Simulation summary

We ran rev-vdW-DF2 on the reaction Ru(EtCp)(dmpd)* → Ru(CH3C(CH2)CHC(CH2)CH2)(EtCp)* + H* on Ru(10-15) (dmpd: 2,4-dimethylpentadienyl) (remark: this method missed its lab check; the barrier may be far too high, as the path may not begin at the reactant's lowest pose) and found that its forward barrier Ea,fwd, referenced to the adsorbed reactant is 1.04 eV and its ETS − E(gas-phase reactant) is -3.09 eV.
We ran RPBE//rev-vdW-DF2 on *CH3CCHCCH → *CH2CCHCCH + *H over Mo(321) and found that its forward barrier Ea,fwd, referenced to the adsorbed reactant is 0.53 eV.